Within r2SCAN, In3 Pd1 Sc12 [P4/mmm] is found to have a saturation magnetization of 0.18 T and a spin polarization P at the Fermi energy of 48 %.
Within r2SCAN, Co1 Ge2 Ni1 [Pmc2₁] is found to have a bulk resistivity times mean free path along the axis where the product is largest of 50.8 ×10⁻¹⁶ Ω m².
Within r2SCAN, Ba1 Ca1 Cu2 [Amm2] is found to have a barium 5d density of states at the Fermi energy per eV per barium atom of 1.05, a calcium 3d density of states at the Fermi energy per eV per calcium atom of 0.42 and a copper 3d density of states at the Fermi energy per eV per copper atom of 0.062.
Within r²SCAN+U, Cl11 Cs1 Pu2 [Ibam] is found to have a Cs 5p orbital occupancy per atom of 6.0, an occupied Cs 5p band centre relative to the VBM of -6.22 eV, a Pu 6d orbital occupancy per atom of 2.4, a Pu 5f orbital occupancy per atom of 4.8, an occupied Pu 5f band centre relative to the VBM of -1.78 eV and a Cl 3p orbital occupancy per atom of 5.2.